Formula & Symmetry & System & Theory & Remark & Result \\
\hline
rubidium palladium phosphide (Rb2PdP2) & Cmcm, no. 63 & neutral P on the Pd site, 30-atom cell & RS-DDH & - & computed energy gap between occupied and unoccupied states 0.797 eV; total spin magnetic moment of the cell 1 μB; maximum site-projected spin moment 0.202 μB \\
scandium hafnium niobium oxide (ScHf2NbO8) & I-4, no. 82 & neutral Hf vacancy (4-fold site), 24-atom cell & DSH & - & computed energy gap between occupied and unoccupied states 3.758 eV; total spin magnetic moment of the cell 4 μB; maximum site-projected spin moment 0.872 μB \\
CdZnSe2 & C2 & Bi substituting for Se (next to 1 Cd and 3 Zn), 1 in 18 & PBEsol & doubtful & computed energy gap between occupied and unoccupied states 0.000 eV \\
MnSeO4 & Pnma, no. 62 & N atom occupying an O lattice site (2-fold site), 3.12% N & r²SCAN & not the ground state & computed energy gap between occupied and unoccupied states 0.259 eV \\
In6PAs3Sb2 & P-4m2, no. 115 & Zn atom occupying an In lattice site (next to 4 As), 1 in 12 & PBEsol+D3 & - & computed energy gap between occupied and unoccupied states 0.000 eV \\
Ag2SrSiTe4 & I222, no. 23 & Ga atom occupying a Si lattice site, 1 in 4 & PBEsol & - & computed energy gap between occupied and unoccupied states 0.000 eV \\
strontium cobalt platinum oxide (Sr3CoPtO6) & R-3c, no. 167 & Al atom occupying a Pt lattice site, 1 in 4 & HSE06 & - & computed energy gap between occupied and unoccupied states 0.572 eV; total spin magnetic moment of the cell 13 μB; maximum site-projected spin moment 2.838 μB \\
ordered Si0.5Ge0.5 & R3m, no. 160 & neutral Si vacancy (site 1 of 8), 48-atom cell & HSE06 & - & computed energy gap between occupied and unoccupied states 0.000 eV \\
H8CdCuO4Cl4 & P-1, no. 2 & Br atom occupying a Cl lattice site (2-fold site), 1 in 12 & HSE06 & - & computed energy gap between occupied and unoccupied states 3.136 eV; total spin magnetic moment of the cell 3 μB; maximum site-projected spin moment 0.714 μB \\
Ca3C3Cl2 & Cmcm, no. 63 & Sc atom occupying a Ca lattice site (8-fold site), 1 in 12 & GW (G0W0@r2SCAN) & - & computed energy gap between occupied and unoccupied states 1.247 eV \\
Ti5HfN4O6 & Cm, no. 8 & Si atom occupying a N lattice site (site 1 of 4), 1 in 12 & HSE06 & - & computed energy gap between occupied and unoccupied states 1.323 eV; total spin magnetic moment of the cell 1 μB; maximum site-projected spin moment 0.261 μB \\
tin sulfide (SnS2) & Fd-3m, no. 227 & Fe atom occupying a Sn lattice site, 25% Fe & DD-r2SCANH & - & computed energy gap between occupied and unoccupied states 1.037 eV; total spin magnetic moment of the cell 2 μB; maximum site-projected spin moment 2.474 μB \\
copper lead fluoride (CuPbF6) & P-1, no. 2 & neutral Pb on the Cu site, 32-atom cell & HSE06 & - & computed energy gap between occupied and unoccupied states 2.305 eV; total spin magnetic moment of the cell 3 μB; maximum site-projected spin moment 0.869 μB \\
ordered Cd0.25Zn0.75Se & Amm2, no. 38 & Sb atom occupying a Se lattice site (next to 2 Cd and 2 Zn), 1 in 16 & HSE06 & - & computed energy gap between occupied and unoccupied states 0.598 eV; total spin magnetic moment of the cell 1 μB; maximum site-projected spin moment 0.263 μB \\
CaMgGe & Pnma & As substituting for Ge, 1 in 8 & LDA & - & computed energy gap between occupied and unoccupied states 0.000 eV \\
pyrite-type PdN2 & - & Y atom occupying a Pd lattice site, 1 in 8 & SG4 & - & computed energy gap between occupied and unoccupied states 0.000 eV \\